First-principles data

crystal, system, functional, remark, infrared intensity per cell for polarization perpendicular to the surface [km/mol]
otherwise hydrogen-covered silicon (110) face, "band of the rock of SiH3 bonded to Si (mixed with the rock of SiH3 bonded to Ge; 2 modes per cell) at the reacting site after the step Si2H6(g) → SiH3* + SiH3* (at two bonded surface atoms (bare Si and bare Ge)), cell area 1.3 nm²", PBEsol, not checked against measurements; the product may have lower forms, 0.8
(101) surface of α-cristobalite SiO₂ with 4.9 Q³ silanols/nm², "band of the Si-O stretch of O bonded to Mo and Si (mixed with the Mo-O stretch of O bonded to Mo and Si; one mode per cell) at the reacting site after the step O-MoOCl3* + NH3 → O-MoOCl2(NH2)* + HCl (earlier: MoOCl4 binds at O-H and loses Cl as HCl), cell area 1.6 nm²", PBEsol, not checked against measurements; the product may have lower forms, 200